Si, defect pair of a N substitutional and the H interstitial (N_{Si}–Hᵢ), charge 0, C3v symmetry, local vibrational mode: the 3rd highest of 3, a bend or wag of H across its bond to Si, 2-fold degenerate | r²SCAN | KE(defect H)/KE(mode): 0.76 | mode KE fraction on one Si (1.47 Å from defect H): 0.09 | squared amplitude of the normalized mass-weighted eigenvector on a Si atom close to the defect: 0.03
β-Ga2O3 (space group C2/m), C on O's site next to C on O's site, charge +2, at a 3-fold site of O, C1 symmetry, local vibrational mode: the only one, mainly a stretch of C-C | r²SCAN | modal KE fraction on the other defect C: 0.51 | fractional contribution of one of the defect's two carbon atoms to the kinetic energy of the mode: 0.49